Ga4Ba3O9 (P-1, no. 2); DFT-r2SCAN; n(O 2p) per atom summed over filled states: 5.1; DOS-weighted average of E − E_VBM over occupied O 2p states: -1.54 eV
RbMg2Cd2Sb3 (P-4m2); r²SCAN+rVV10; computed SOC-corrected minimum direct gap: 0.67 eV